DFT results

Compound	Space group	Case	Method	Result
SrNiC2	Amm2	holes	HSE06 with spin–orbit coupling	Seebeck coefficient α for a doping density of 1e+18/cm³ at 600 K 325 μV/K; Seebeck coefficient α for a doping density of 1e+19/cm³ at 600 K 388 μV/K; Seebeck coefficient α for a doping density of 1e+20/cm³ at 600 K 214 μV/K; Seebeck coefficient α for a doping density of 1e+21/cm³ at 600 K 89 μV/K
double perovskite ReBa2LiO6	-	-	DFT-r2SCAN	average on-site IFC (Li) 33 N/m; average on-site IFC (Ba) 102 N/m; average on-site IFC (Re) 738 N/m; average on-site IFC (O) 201 N/m
Sn2CaO5	Cmcm, #63	valence-band holes	r²SCAN with spin–orbit coupling	Seebeck coefficient α for a doping density of 1e+18/cm³ at 300 K 743 μV/K; Seebeck coefficient α for a doping density of 1e+19/cm³ at 300 K 544 μV/K; Seebeck coefficient α for a doping density of 1e+20/cm³ at 300 K 347 μV/K; Seebeck coefficient α for a doping density of 1e+21/cm³ at 300 K 155 μV/K
α-terbium(III) sulfide	-	T = 600 K	DFT-r2SCAN	lattice thermal conductivity along the a axis 1.1 W/(m·K); lattice thermal conductivity κ_l in the b direction 2.0 W/(m·K); c-axis lattice thermal conductivity 0.98 W/(m·K)